Simulation summary

r2SCAN-D4/SMD//B3LYP-D4 gives the bond-cleaving attack of HF, accompanied by H3PO4, on the Si–N bond of the Si3N4 cluster model Si(OH)3-NHSiH3 in water (associative mechanism, 3 additional explicit waters, preformed etchant complex at 1 mol/L) (remark: this method missed its lab check) a Gibbs energy of the intermediate relative to the separated reactants (adduct, 25 °C) of -23.5 kJ/mol. ωB97M-V/SMD//B3LYP-D4 predicts that the aqueous oxidation of the Si-Si bond of SiH2(NH2)-SiH3 (a cluster model of silicon-rich nitride) by peracetic acid (3 further explicit waters, etchant at 1 mol/L, multistep oxidation) (remark: this method missed its lab check) has a Gibbs energy of the intermediate relative to the separated reactants (adduct, 25 °C) of -19.1 kJ/mol, a Gibbs energy of the second transition state relative to the separated reactants (2 Si-O bonds form, Si-Si breaks and O-O breaks, 25 °C) of 25.9 kJ/mol and a Gibbs energy of the product complex relative to the separated reactants (25 °C) of -559.2 kJ/mol.